Within r2SCAN, DyZnAl in No. 194 is found to have a shear modulus of 59.8 GPa and a Young's modulus of 143 GPa.
InGa2AlO6 in No. 2 was studied in r2SCAN, where its shear modulus equals 78 GPa and its Young's modulus equals 203 GPa.
ThP in Fm-3m was studied in PBEsol, where its shear modulus equals 57 GPa and its Young's modulus equals 147 GPa.
PbNb6S8 in No. 147 was studied in r2SCAN, where its shear modulus equals 64 GPa and its Young's modulus equals 160 GPa.